First-principles data

Sc4Zr5 (I4/mmm) / GGA-PBEsol / elastic stiffness constant C33 103.2 GPa / elastic stiffness constant C44 50.87 GPa / Hill-averaged Poisson ratio 0.301 / longitudinal sound speed in the polycrystalline material 4.830 km/s / transverse acoustic velocity v_T in polycrystalline form 2.577 km/s / elastic-constant Debye temperature T_D 303.1 K
FeCo₂Pt intermetallic, slab model of the (100) surface, ≈7-Å-thick layer / PBEsol+DMFT / calculated E_g 0.00 eV
orthorhombic Ag₂Cu₄BiAsSe₈ (Amm2, No. 38) / OFR2 (remark: doubtful: it includes the strain energy of another functional's geometry) / ΔH_f -0.13 eV per atom
monoclinic Ni₃Te₂Se₄ (C2/m, No. 12), (010) slab, thickness t = 7.3 Å / r2SCAN meta-GGA / surface energy per unit area 0.61 J/m^2